Simulation summary

Q: What does r2SCAN give for Li2ZnBr4 (P-42m)?
A: The lowest q = 0 optical phonon frequency ν_opt (minus sign if imaginary) is 60.38 cm⁻¹, the average ε_∞ is 2.929, the long-wavelength index of refraction (isotropic average) is 1.711 and the optical birefringence (extraordinary minus ordinary) is 0.007.